[r²SCAN] KSi3As3 [Pbam]: aa component of the lattice thermal conductivity tensor at 300 K (BTE with r2SCAN force constants) = 1.27 W m-1 K-1, phonon thermal conductivity along b at 300 K from r²SCAN Boltzmann transport calculations = 0.54 W m-1 K-1, c-axis lattice thermal conductivity at 300 K from the Boltzmann transport equation with r2SCAN = 5.94 W m-1 K-1, phonon mean free path at which the normalized cumulative κ_L reaches 0.5 (BTE with r2SCAN, T = 300 K) = 16.2 nm, isotopically pure average lattice thermal conductivity at 300 K (r2SCAN, BTE) = 2.63 W m-1 K-1, fractional four-phonon contribution to the inverse lifetime of heat-carrying phonons at 300 K from Boltzmann transport theory at the r2SCAN level = 11.2 %
[r²SCAN] Y6TeO12 [R-3]: aa component of the lattice thermal conductivity tensor at 300 K (BTE with r2SCAN force constants) = 5.83 W m-1 K-1, phonon thermal conductivity along b at 300 K from r²SCAN Boltzmann transport calculations = 5.83 W m-1 K-1, c-axis lattice thermal conductivity at 300 K from the Boltzmann transport equation with r2SCAN = 7.58 W m-1 K-1, phonon mean free path at which the normalized cumulative κ_L reaches 0.5 (BTE with r2SCAN, T = 300 K) = 48.7 nm, isotopically pure average lattice thermal conductivity at 300 K (r2SCAN, BTE) = 6.42 W m-1 K-1, fractional four-phonon contribution to the inverse lifetime of heat-carrying phonons at 300 K from Boltzmann transport theory at the r2SCAN level = 6.2 %
[r²SCAN] HgGaSbTe [R3m] (remark: without scattering by electrons): aa component of the lattice thermal conductivity tensor at 300 K (BTE with r2SCAN force constants) = 2.33 W m-1 K-1, phonon thermal conductivity along b at 300 K from r²SCAN Boltzmann transport calculations = 2.33 W m-1 K-1, c-axis lattice thermal conductivity at 300 K from the Boltzmann transport equation with r2SCAN = 1.40 W m-1 K-1, isotopically pure average lattice thermal conductivity at 300 K (r2SCAN, BTE) = 2.03 W m-1 K-1, r2SCAN Boltzmann-transport lattice thermal conductivity κ_l along the best-conducting direction at 300 K = 2.33 W m-1 K-1
[r²SCAN] pyrochlore Y2Ge2O7 [Fd-3m]: aa component of the lattice thermal conductivity tensor at 300 K (BTE with r2SCAN force constants) = 7.83 W m-1 K-1, phonon thermal conductivity along b at 300 K from r²SCAN Boltzmann transport calculations = 7.83 W m-1 K-1, c-axis lattice thermal conductivity at 300 K from the Boltzmann transport equation with r2SCAN = 7.83 W m-1 K-1, phonon mean free path at which the normalized cumulative κ_L reaches 0.5 (BTE with r2SCAN, T = 300 K) = 56.3 nm, isotopically pure average lattice thermal conductivity at 300 K (r2SCAN, BTE) = 7.89 W m-1 K-1, fractional four-phonon contribution to the inverse lifetime of heat-carrying phonons at 300 K from Boltzmann transport theory at the r2SCAN level = 6.0 %
[r²SCAN] ordered Ga1.5Al0.5O3 [P-1]: aa component of the lattice thermal conductivity tensor at 300 K (BTE with r2SCAN force constants) = 17.35 W m-1 K-1, phonon thermal conductivity along b at 300 K from r²SCAN Boltzmann transport calculations = 13.86 W m-1 K-1, c-axis lattice thermal conductivity at 300 K from the Boltzmann transport equation with r2SCAN = 16.81 W m-1 K-1, phonon mean free path at which the normalized cumulative κ_L reaches 0.5 (BTE with r2SCAN, T = 300 K) = 100.6 nm, isotopically pure average lattice thermal conductivity at 300 K (r2SCAN, BTE) = 15.87 W m-1 K-1, fractional four-phonon contribution to the inverse lifetime of heat-carrying phonons at 300 K from Boltzmann transport theory at the r2SCAN level = 3.0 %
[r²SCAN+rVV10] potassium zinc selenide (K2ZnSe2) [Ibam]: aa component of the lattice thermal conductivity tensor at 300 K (BTE with r2SCAN force constants) = 1.25 W m-1 K-1, phonon thermal conductivity along b at 300 K from r²SCAN Boltzmann transport calculations = 1.00 W m-1 K-1, c-axis lattice thermal conductivity at 300 K from the Boltzmann transport equation with r2SCAN = 1.94 W m-1 K-1, phonon mean free path at which the normalized cumulative κ_L reaches 0.5 (BTE with r2SCAN, T = 300 K) = 16.8 nm, isotopically pure average lattice thermal conductivity at 300 K (r2SCAN, BTE) = 1.41 W m-1 K-1, fractional four-phonon contribution to the inverse lifetime of heat-carrying phonons at 300 K from Boltzmann transport theory at the r2SCAN level = 10.0 %
[r²SCAN+rVV10] rubidium magnesium phosphide (RbMg4P3) [P4/mmm]: aa component of the lattice thermal conductivity tensor at 300 K (BTE with r2SCAN force constants) = 4.12 W m-1 K-1, phonon thermal conductivity along b at 300 K from r²SCAN Boltzmann transport calculations = 4.12 W m-1 K-1, c-axis lattice thermal conductivity at 300 K from the Boltzmann transport equation with r2SCAN = 0.91 W m-1 K-1, phonon mean free path at which the normalized cumulative κ_L reaches 0.5 (BTE with r2SCAN, T = 300 K) = 8.3 nm, isotopically pure average lattice thermal conductivity at 300 K (r2SCAN, BTE) = 3.13 W m-1 K-1, fractional four-phonon contribution to the inverse lifetime of heat-carrying phonons at 300 K from Boltzmann transport theory at the r2SCAN level = 19.3 %
[r²SCAN+rVV10] Y5AuTe4 [I4/m] (remark: without scattering by electrons; metallic, and in good metals electrons carry most of the heat; the lattice part leaves out scattering by electrons, so may be too high): aa component of the lattice thermal conductivity tensor at 300 K (BTE with r2SCAN force constants) = 7.86 W m-1 K-1, phonon thermal conductivity along b at 300 K from r²SCAN Boltzmann transport calculations = 7.86 W m-1 K-1, c-axis lattice thermal conductivity at 300 K from the Boltzmann transport equation with r2SCAN = 13.67 W m-1 K-1, isotopically pure average lattice thermal conductivity at 300 K (r2SCAN, BTE) = 9.96 W m-1 K-1, r2SCAN Boltzmann-transport lattice thermal conductivity κ_l along the best-conducting direction at 300 K = 13.67 W m-1 K-1
[r²SCAN] Sr2SeS [R-3m]: aa component of the lattice thermal conductivity tensor at 300 K (BTE with r2SCAN force constants) = 7.10 W m-1 K-1, phonon thermal conductivity along b at 300 K from r²SCAN Boltzmann transport calculations = 7.10 W m-1 K-1, c-axis lattice thermal conductivity at 300 K from the Boltzmann transport equation with r2SCAN = 7.29 W m-1 K-1, phonon mean free path at which the normalized cumulative κ_L reaches 0.5 (BTE with r2SCAN, T = 300 K) = 32.4 nm, isotopically pure average lattice thermal conductivity at 300 K (r2SCAN, BTE) = 7.30 W m-1 K-1, fractional four-phonon contribution to the inverse lifetime of heat-carrying phonons at 300 K from Boltzmann transport theory at the r2SCAN level = 9.8 %
[r²SCAN] Y2O2(O2) [C2/m]: aa component of the lattice thermal conductivity tensor at 300 K (BTE with r2SCAN force constants) = 18.07 W m-1 K-1, phonon thermal conductivity along b at 300 K from r²SCAN Boltzmann transport calculations = 18.31 W m-1 K-1, c-axis lattice thermal conductivity at 300 K from the Boltzmann transport equation with r2SCAN = 15.87 W m-1 K-1, phonon mean free path at which the normalized cumulative κ_L reaches 0.5 (BTE with r2SCAN, T = 300 K) = 42.5 nm, isotopically pure average lattice thermal conductivity at 300 K (r2SCAN, BTE) = 17.52 W m-1 K-1, fractional four-phonon contribution to the inverse lifetime of heat-carrying phonons at 300 K from Boltzmann transport theory at the r2SCAN level = 3.0 %
[r²SCAN] YSc(BO3)2 [R-3]: aa component of the lattice thermal conductivity tensor at 300 K (BTE with r2SCAN force constants) = 9.32 W m-1 K-1, phonon thermal conductivity along b at 300 K from r²SCAN Boltzmann transport calculations = 9.32 W m-1 K-1, c-axis lattice thermal conductivity at 300 K from the Boltzmann transport equation with r2SCAN = 7.61 W m-1 K-1, phonon mean free path at which the normalized cumulative κ_L reaches 0.5 (BTE with r2SCAN, T = 300 K) = 34.8 nm, isotopically pure average lattice thermal conductivity at 300 K (r2SCAN, BTE) = 8.85 W m-1 K-1, fractional four-phonon contribution to the inverse lifetime of heat-carrying phonons at 300 K from Boltzmann transport theory at the r2SCAN level = 4.6 %
[r²SCAN] MoN2 [P-6m2]: aa component of the lattice thermal conductivity tensor at 300 K (BTE with r2SCAN force constants) = 143.19 W m-1 K-1, phonon thermal conductivity along b at 300 K from r²SCAN Boltzmann transport calculations = 143.19 W m-1 K-1, c-axis lattice thermal conductivity at 300 K from the Boltzmann transport equation with r2SCAN = 181.15 W m-1 K-1, phonon mean free path at which the normalized cumulative κ_L reaches 0.5 (BTE with r2SCAN, T = 300 K) = 298.7 nm, isotopically pure average lattice thermal conductivity at 300 K (r2SCAN, BTE) = 213.33 W m-1 K-1, fractional four-phonon contribution to the inverse lifetime of heat-carrying phonons at 300 K from Boltzmann transport theory at the r2SCAN level = 0.7 %
[r²SCAN+rVV10] potassium gallium antimonide (KGaSb4) [Pnma]: aa component of the lattice thermal conductivity tensor at 300 K (BTE with r2SCAN force constants) = 0.79 W m-1 K-1, phonon thermal conductivity along b at 300 K from r²SCAN Boltzmann transport calculations = 3.37 W m-1 K-1, c-axis lattice thermal conductivity at 300 K from the Boltzmann transport equation with r2SCAN = 0.73 W m-1 K-1, phonon mean free path at which the normalized cumulative κ_L reaches 0.5 (BTE with r2SCAN, T = 300 K) = 17.9 nm, isotopically pure average lattice thermal conductivity at 300 K (r2SCAN, BTE) = 1.65 W m-1 K-1, fractional four-phonon contribution to the inverse lifetime of heat-carrying phonons at 300 K from Boltzmann transport theory at the r2SCAN level = 12.6 %
[r²SCAN+rVV10] Mg4Te3Se [Pmm2]: aa component of the lattice thermal conductivity tensor at 300 K (BTE with r2SCAN force constants) = 10.99 W m-1 K-1, phonon thermal conductivity along b at 300 K from r²SCAN Boltzmann transport calculations = 9.43 W m-1 K-1, c-axis lattice thermal conductivity at 300 K from the Boltzmann transport equation with r2SCAN = 9.43 W m-1 K-1, phonon mean free path at which the normalized cumulative κ_L reaches 0.5 (BTE with r2SCAN, T = 300 K) = 109.7 nm, isotopically pure average lattice thermal conductivity at 300 K (r2SCAN, BTE) = 10.40 W m-1 K-1, fractional four-phonon contribution to the inverse lifetime of heat-carrying phonons at 300 K from Boltzmann transport theory at the r2SCAN level = 15.2 %
[r²SCAN+rVV10] Ca2CdSe3 [Cc]: aa component of the lattice thermal conductivity tensor at 300 K (BTE with r2SCAN force constants) = 1.82 W m-1 K-1, phonon thermal conductivity along b at 300 K from r²SCAN Boltzmann transport calculations = 1.56 W m-1 K-1, c-axis lattice thermal conductivity at 300 K from the Boltzmann transport equation with r2SCAN = 1.90 W m-1 K-1, phonon mean free path at which the normalized cumulative κ_L reaches 0.5 (BTE with r2SCAN, T = 300 K) = 11.2 nm, isotopically pure average lattice thermal conductivity at 300 K (r2SCAN, BTE) = 1.77 W m-1 K-1, fractional four-phonon contribution to the inverse lifetime of heat-carrying phonons at 300 K from Boltzmann transport theory at the r2SCAN level = 15.6 %
[r²SCAN] BeCdSn2P4 [I-4]: aa component of the lattice thermal conductivity tensor at 300 K (BTE with r2SCAN force constants) = 18.55 W m-1 K-1, phonon thermal conductivity along b at 300 K from r²SCAN Boltzmann transport calculations = 18.55 W m-1 K-1, c-axis lattice thermal conductivity at 300 K from the Boltzmann transport equation with r2SCAN = 17.15 W m-1 K-1, phonon mean free path at which the normalized cumulative κ_L reaches 0.5 (BTE with r2SCAN, T = 300 K) = 383.0 nm, isotopically pure average lattice thermal conductivity at 300 K (r2SCAN, BTE) = 19.44 W m-1 K-1, fractional four-phonon contribution to the inverse lifetime of heat-carrying phonons at 300 K from Boltzmann transport theory at the r2SCAN level = 8.0 %
[r²SCAN] strontium scandate [Cmcm]: aa component of the lattice thermal conductivity tensor at 300 K (BTE with r2SCAN force constants) = 11.31 W m-1 K-1, phonon thermal conductivity along b at 300 K from r²SCAN Boltzmann transport calculations = 6.94 W m-1 K-1, c-axis lattice thermal conductivity at 300 K from the Boltzmann transport equation with r2SCAN = 7.86 W m-1 K-1, phonon mean free path at which the normalized cumulative κ_L reaches 0.5 (BTE with r2SCAN, T = 300 K) = 32.5 nm, isotopically pure average lattice thermal conductivity at 300 K (r2SCAN, BTE) = 8.72 W m-1 K-1, fractional four-phonon contribution to the inverse lifetime of heat-carrying phonons at 300 K from Boltzmann transport theory at the r2SCAN level = 5.8 %
[r²SCAN] yttrium tungsten nitride (YWN2) [Pnma] (remark: without scattering by electrons; metallic, and in good metals electrons carry most of the heat; the lattice part leaves out scattering by electrons, so may be too high): aa component of the lattice thermal conductivity tensor at 300 K (BTE with r2SCAN force constants) = 17.80 W m-1 K-1, phonon thermal conductivity along b at 300 K from r²SCAN Boltzmann transport calculations = 34.64 W m-1 K-1, c-axis lattice thermal conductivity at 300 K from the Boltzmann transport equation with r2SCAN = 16.99 W m-1 K-1, isotopically pure average lattice thermal conductivity at 300 K (r2SCAN, BTE) = 23.60 W m-1 K-1, r2SCAN Boltzmann-transport lattice thermal conductivity κ_l along the best-conducting direction at 300 K = 34.64 W m-1 K-1
[r²SCAN] Ho2SeS2 [Immm]: aa component of the lattice thermal conductivity tensor at 300 K (BTE with r2SCAN force constants) = 7.81 W m-1 K-1, phonon thermal conductivity along b at 300 K from r²SCAN Boltzmann transport calculations = 7.42 W m-1 K-1, c-axis lattice thermal conductivity at 300 K from the Boltzmann transport equation with r2SCAN = 4.41 W m-1 K-1, phonon mean free path at which the normalized cumulative κ_L reaches 0.5 (BTE with r2SCAN, T = 300 K) = 75.0 nm, isotopically pure average lattice thermal conductivity at 300 K (r2SCAN, BTE) = 6.59 W m-1 K-1, 4ph share of heat-carrying phonon scattering at T = 300 K in r2SCAN = 11.3 %
[r²SCAN] CaSc9ZrO15(BO3) [P63/m]: aa component of the lattice thermal conductivity tensor at 300 K (BTE with r2SCAN force constants) = 2.26 W m-1 K-1, phonon thermal conductivity along b at 300 K from r²SCAN Boltzmann transport calculations = 2.26 W m-1 K-1, c-axis lattice thermal conductivity at 300 K from the Boltzmann transport equation with r2SCAN = 3.55 W m-1 K-1, phonon mean free path at which the normalized cumulative κ_L reaches 0.5 (BTE with r2SCAN, T = 300 K) = 10.8 nm, isotopically pure average lattice thermal conductivity at 300 K (r2SCAN, BTE) = 2.71 W m-1 K-1, fractional four-phonon contribution to the inverse lifetime of heat-carrying phonons at 300 K from Boltzmann transport theory at the r2SCAN level = 11.5 %
[r²SCAN] La2S3 [Pnma]: aa component of the lattice thermal conductivity tensor at 300 K (BTE with r2SCAN force constants) = 2.19 W m-1 K-1, phonon thermal conductivity along b at 300 K from r²SCAN Boltzmann transport calculations = 3.37 W m-1 K-1, c-axis lattice thermal conductivity at 300 K from the Boltzmann transport equation with r2SCAN = 1.73 W m-1 K-1, phonon mean free path at which the normalized cumulative κ_L reaches 0.5 (BTE with r2SCAN, T = 300 K) = 20.9 nm, isotopically pure average lattice thermal conductivity at 300 K (r2SCAN, BTE) = 2.43 W m-1 K-1, fractional four-phonon contribution to the inverse lifetime of heat-carrying phonons at 300 K from Boltzmann transport theory at the r2SCAN level = 4.5 % [experiment: La2S3 (γ, Th3P4-defect structure, I-43d): thermal conductivity = 2.3 W/(m K)]
[r²SCAN+rVV10] ThPtSn intermetallic [F-43m]: aa component of the lattice thermal conductivity tensor at 300 K (BTE with r2SCAN force constants) = 4.46 W m-1 K-1, phonon thermal conductivity along b at 300 K from r²SCAN Boltzmann transport calculations = 4.46 W m-1 K-1, c-axis lattice thermal conductivity at 300 K from the Boltzmann transport equation with r2SCAN = 4.46 W m-1 K-1, phonon mean free path at which the normalized cumulative κ_L reaches 0.5 (BTE with r2SCAN, T = 300 K) = 19.7 nm, isotopically pure average lattice thermal conductivity at 300 K (r2SCAN, BTE) = 4.54 W m-1 K-1, fractional four-phonon contribution to the inverse lifetime of heat-carrying phonons at 300 K from Boltzmann transport theory at the r2SCAN level = 9.0 %
[r²SCAN+rVV10] ordered MgSnSb0.5P1.5 [C2]: aa component of the lattice thermal conductivity tensor at 300 K (BTE with r2SCAN force constants) = 11.64 W m-1 K-1, phonon thermal conductivity along b at 300 K from r²SCAN Boltzmann transport calculations = 9.67 W m-1 K-1, c-axis lattice thermal conductivity at 300 K from the Boltzmann transport equation with r2SCAN = 11.29 W m-1 K-1, phonon mean free path at which the normalized cumulative κ_L reaches 0.5 (BTE with r2SCAN, T = 300 K) = 215.3 nm, isotopically pure average lattice thermal conductivity at 300 K (r2SCAN, BTE) = 11.16 W m-1 K-1, fractional four-phonon contribution to the inverse lifetime of heat-carrying phonons at 300 K from Boltzmann transport theory at the r2SCAN level = 9.0 %
[r²SCAN+D4] ZrSeS [P3m1]: aa component of the lattice thermal conductivity tensor at 300 K (BTE with r2SCAN force constants) = 11.96 W m-1 K-1, phonon thermal conductivity along b at 300 K from r²SCAN Boltzmann transport calculations = 11.96 W m-1 K-1, c-axis lattice thermal conductivity at 300 K from the Boltzmann transport equation with r2SCAN = 1.92 W m-1 K-1, fractional four-phonon contribution to the inverse lifetime of heat-carrying phonons at 300 K from Boltzmann transport theory at the r2SCAN level = 7.5 %, phonon mean free path at which the normalized cumulative κ_L reaches 0.5 (BTE with r2SCAN, T = 300 K) = 57.6 nm, isotopically pure average lattice thermal conductivity at 300 K (r2SCAN, BTE) = 8.77 W m-1 K-1